{"formula": "ZnIO4H", "sg": "Cc, monoclinic", "xc": "r2SCAN", "r2SCAN electronic dielectric constant": 3.34}
{"formula": "Bi2BaO4", "sg": "C2/m, monoclinic", "xc": "r2SCAN", "r2SCAN electronic dielectric constant": 4.00}
{"formula": "lithium aluminium chloride", "sg": "P2_1/c, monoclinic", "xc": "r2SCAN", "r2SCAN electronic dielectric constant": 2.50}
{"formula": "PbSrSe2", "sg": "P4/mmm, tetragonal", "xc": "r2SCAN", "r2SCAN electronic dielectric constant": 10.16}
{"formula": "InBi3S6", "sg": "P2_1/m, monoclinic", "xc": "r2SCAN", "r2SCAN electronic dielectric constant": 9.92}
{"formula": "Mg3HgZn12Te16", "sg": "I-4m2", "xc": "r2SCAN", "r2SCAN electronic dielectric constant": 7.42}
{"formula": "BaGeAs2O8", "sg": "C2/m, monoclinic", "xc": "r2SCAN", "r2SCAN electronic dielectric constant": 3.11}
{"formula": "ZnMg2O3", "sg": "P-3m1, trigonal", "xc": "r2SCAN", "r2SCAN electronic dielectric constant": 3.46}
{"formula": "Ca3AlAs3", "sg": "Pnma", "xc": "r2SCAN", "r2SCAN electronic dielectric constant": 8.44}
{"formula": "Al2Zn3Te6", "sg": "R3, rhombohedral", "xc": "r2SCAN", "r2SCAN electronic dielectric constant": 7.38}
{"formula": "TlAgSe", "sg": "Pnma", "xc": "r2SCAN", "r2SCAN electronic dielectric constant": 13.48}
{"formula": "SbSe2", "sg": "C2/m", "xc": "r2SCAN", "r2SCAN electronic dielectric constant": 14.31}
{"formula": "AlZnSbTe", "sg": "Pmn2_1, orthorhombic", "xc": "r2SCAN", "r2SCAN electronic dielectric constant": 9.01}
{"formula": "TaCuRb2Se4", "sg": "Fddd, orthorhombic", "xc": "r2SCAN", "r2SCAN electronic dielectric constant": 4.31}
{"formula": "BaSiP2O8", "sg": "C2/m, monoclinic", "xc": "r2SCAN", "r2SCAN electronic dielectric constant": 2.75}
{"formula": "Cd3ZnS4", "sg": "P-43m", "xc": "r2SCAN", "r2SCAN electronic dielectric constant": 5.51}